Computed values

In experiments on MgSiO3 (P21/c), the formation enthalpy is -1545 kJ/mol (clinoenstatite, 298.15 K). Calculations on clinoenstatite (MgSiO$_{3}$) (space group P2$_{1}$/c, #14) with r²SCAN yield a formation energy of -3.07 eV per atom.

Calculations on cubic Ag$_{24}$(AsO$_{4}$)(PO$_{4}$)$_{7}$ (space group I23, #197) with r²SCANh yield a theoretical band gap of 1.40 eV.

With RPBE, we obtain for the (101̄3) surface of CePd₂In (space group P6₃/mmc, no. 194) an adsorption energy of whole N2 in RPBE of -0.50 eV.

Calculations on the (110) surface of Ba2AgScO4 (space group P4/mmm) with r²SCAN yield an ionization energy of 4.90 eV.

With r²SCAN+rVV10, we obtain for SrAuGa (space group P213) a density of 7.62 g/cm³, an energy above competing phases of 38 meV/atom, a cohesive energy of 3.61 eV/atom and a states at Fermi level of 0.23 per eV per atom.

With r²SCAN, we obtain for monoclinic Ho$_{2}$RhGe$_{2}$(001) surface (space group C2/m, #12) a work function of 3.57 eV.

With HSE, we obtain for monoclinic SrCa$_{3}$Sn$_{4}$O$_{12}$ (space group Pm, #6) a theoretical band gap of 4.07 eV.

Calculations on β-NaFeO2-type LiGaS$_{2}$ with r²SCAN yield a formation energy of -1.19 eV per atom.